Simulation summary

HSE06 gives tetragonal Mg<sub>2</sub>SeTe [I-42d] (-1.5% equibiaxial strain in (100)) a theoretical direct band gap of 3.235 eV.

Experiment gives BeO (P63mc) a band gap of 10.6 eV. HISS predicts that α-BeO has a theoretical direct band gap of 11.00 eV.